{"formula": "pristine RuAl(110)", "case": "surface Ru atom (bonded to 6 Al and 4 Ru, and to O of the adsorbate; 0.1 Å above the adsorbate-free surface's top heavy atom) beside intact adsorbed WOCl4, coverage 1.00 per nm²", "xc": "r2SCAN ΔSCF on r2SCAN+rVV10 geometries", "remark": "its lab check passed, but had no case like this; at best metastable, as a reacted form is lower", "core-level Ru 3d5/2 binding-energy shift (relative to the substrate's own line) [eV]": 0.03, "initial-state part of the Ru 3d5/2 shift (relative to the substrate's own line) [eV]": 0.16, "final-state (screening) part of the Ru 3d5/2 shift (relative to the substrate's own line) [eV]": -0.13}